{"compound": "KICl", "space_group": "P1, triclinic", "method": "DFT-PBEsol", "mean high-frequency relative permittivity": 3.323, "long-wavelength refractive index n_∞ averaged over polarisation directions": 1.823}
{"compound": "Sc2Se3", "space_group": "P21/m, monoclinic", "method": "DFT-r2SCAN", "mean high-frequency relative permittivity": 7.735, "long-wavelength refractive index n_∞ averaged over polarisation directions": 2.781}
{"compound": "Mg3Zn3S2Se4", "space_group": "Cm, monoclinic", "method": "DFT-PBEsol", "mean high-frequency relative permittivity": 5.651, "long-wavelength refractive index n_∞ averaged over polarisation directions": 2.377}
{"compound": "CsMg2Cd2As3", "space_group": "P4mm, tetragonal", "method": "AK13", "mean high-frequency relative permittivity": 7.028, "long-wavelength refractive index n_∞ averaged over polarisation directions": 2.651}
{"compound": "Cs5RbAu2Br4", "space_group": "C2, monoclinic", "method": "DFT-PBEsol", "mean high-frequency relative permittivity": 3.035, "long-wavelength refractive index n_∞ averaged over polarisation directions": 1.742}
{"compound": "Mg2Zn2STe3", "space_group": "Pmm2, orthorhombic", "method": "DFT-PBEsol", "remark": "doubtful", "mean high-frequency relative permittivity": 6.865, "long-wavelength refractive index n_∞ averaged over polarisation directions": 2.620}
{"compound": "CuAlGaS3Br", "space_group": "Cm, monoclinic", "method": "DFT-PBEsol", "remark": "doubtful", "mean high-frequency relative permittivity": 6.213, "long-wavelength refractive index n_∞ averaged over polarisation directions": 2.493}
{"compound": "K2LaTlI6", "space_group": "R3, rhombohedral", "method": "r²SCAN+D3(BJ)-ATM", "mean high-frequency relative permittivity": 3.412, "long-wavelength refractive index n_∞ averaged over polarisation directions": 1.847, "birefringence (n_e − n_o)": 0.005}
{"compound": "BaAg2Te2", "space_group": "P-3m1", "method": "DFT-PBEsol", "remark": "doubtful", "mean high-frequency relative permittivity": 10.22, "long-wavelength refractive index n_∞ averaged over polarisation directions": 3.197}
{"compound": "rhombohedral Ba2BiSbO6", "method": "DFT-PBEsol", "mean high-frequency relative permittivity": 5.517, "long-wavelength refractive index n_∞ averaged over polarisation directions": 2.349, "birefringence (n_e − n_o)": -0.053}
{"compound": "Y3AlAs4", "space_group": "R3m, rhombohedral", "method": "DFT-PBEsol", "mean high-frequency relative permittivity": 8.832, "long-wavelength refractive index n_∞ averaged over polarisation directions": 2.972}
{"compound": "LiLa2AuO2Se2", "space_group": "P-4m2", "system": "+2.4% biaxial strain in the (001) plane, other dimensions held", "method": "DFT-r2SCAN", "mean high-frequency relative permittivity": 6.837, "long-wavelength refractive index n_∞ averaged over polarisation directions": 2.615}
{"compound": "Mg2BiPO6", "space_group": "Cmcm, orthorhombic", "method": "r²SCAN+D3(BJ)", "mean high-frequency relative permittivity": 3.303, "long-wavelength refractive index n_∞ averaged over polarisation directions": 1.817}
{"compound": "Y2ScInN4", "space_group": "Cmmm, orthorhombic", "system": "under 4 GPa", "method": "DFT-PBEsol", "remark": "doubtful", "mean high-frequency relative permittivity": 10.13, "long-wavelength refractive index n_∞ averaged over polarisation directions": 3.183}
{"compound": "Ga2AlP2As", "space_group": "Cm, monoclinic", "system": "[100] axis strained uniaxially by +1.6%", "method": "DFT-PBEsol", "remark": "doubtful", "mean high-frequency relative permittivity": 10.62, "long-wavelength refractive index n_∞ averaged over polarisation directions": 3.260}
{"compound": "CsYMgSe3", "space_group": "Cmcm, orthorhombic", "method": "DFT-r2SCAN", "mean high-frequency relative permittivity": 4.492, "long-wavelength refractive index n_∞ averaged over polarisation directions": 2.119}
{"compound": "CuCdVO4", "space_group": "Cmcm", "method": "DFT-PBEsol", "remark": "doubtful", "mean high-frequency relative permittivity": 6.578, "long-wavelength refractive index n_∞ averaged over polarisation directions": 2.565}
{"compound": "PbF3", "space_group": "Fm-3m, cubic", "method": "DFT-PBEsol", "mean high-frequency relative permittivity": 3.140, "long-wavelength refractive index n_∞ averaged over polarisation directions": 1.772, "birefringence (n_e − n_o)": 0.000, "lowest optical-branch frequency at the BZ center (negative for an imaginary mode) [cm⁻¹]": -33.51}
{"compound": "SrMgAsO4F", "space_group": "C2/c, monoclinic", "method": "r²SCAN+D3(BJ)-ATM", "mean high-frequency relative permittivity": 2.784, "long-wavelength refractive index n_∞ averaged over polarisation directions": 1.669}
{"compound": "Li2CdTiO4", "space_group": "I-4", "method": "PBEsol+U", "mean high-frequency relative permittivity": 3.746, "long-wavelength refractive index n_∞ averaged over polarisation directions": 1.935, "birefringence (n_e − n_o)": 0.071}
{"compound": "K2LiScBr6", "space_group": "I4/m, tetragonal", "method": "DFT-PBEsol", "mean high-frequency relative permittivity": 3.600, "long-wavelength refractive index n_∞ averaged over polarisation directions": 1.897, "birefringence (n_e − n_o)": -0.008}
{"compound": "GaB4As3PSb", "space_group": "P1", "method": "DFT-PBEsol", "mean high-frequency relative permittivity": 11.49, "long-wavelength refractive index n_∞ averaged over polarisation directions": 3.390}
{"compound": "SrGe2Se3", "space_group": "P-3m1, trigonal", "method": "DFT-r2SCAN", "remark": "doubtful", "mean high-frequency relative permittivity": 13.28, "long-wavelength refractive index n_∞ averaged over polarisation directions": 3.644}
{"compound": "Ca4Zn3HgAs4", "space_group": "P1, triclinic", "method": "DFT-PBEsol", "remark": "doubtful", "mean high-frequency relative permittivity": 13.34, "long-wavelength refractive index n_∞ averaged over polarisation directions": 3.653}